First-principles data

HSEsol run on Pb6CdSnSe8 (space group P2/m) finished: calculated bandgap = 0.42 eV
HSE06 hybrid DFT run on Pb3Be3S2Se4 (space group Cm), uniaxial strain ε = -0.75% along [010] finished: calculated bandgap = 1.60 eV
vdW-DF-cx run on W3Se4 (space group P6_3/m) finished: calculated bandgap = 0.00 eV
MS-PBEl run on PbSrBiSbO6 (space group F-43m) finished: calculated bandgap = 1.39 eV
evGW0@r²SCAN run on SnSi5N8 (space group I-4), with the lattice vectors of GeSi5N8 finished: calculated bandgap = 5.68 eV
r2SCAN meta-GGA run on L12 Fe3Ga, uniaxial strain ε = +1% along [110] finished: calculated bandgap = 0.00 eV
LDA (VWN) run on Ir2B3 (space group P6_3/mmc) finished: calculated bandgap = 0.00 eV
HSE06 hybrid DFT run on Ba2Li3Se2Te2 (space group I4/mmm) finished: calculated bandgap = 0.00 eV